Computed values

At the GGA-PBE level, NiTi2HfSi4 in No. 6 shows a mean distance between the hafnium site and the 14 closest atoms of 2.992 Å.
According to PET-OMAD-S (machine-learned potential), Pt3PdSiGe3 in No. 6 ((001) in-plane biaxial strain of -1%) has an E_strained − E_unstrained of 2.174 meV per atom and an average in-plane normal stress (+ tensile, − compressive) of -2.212 GPa.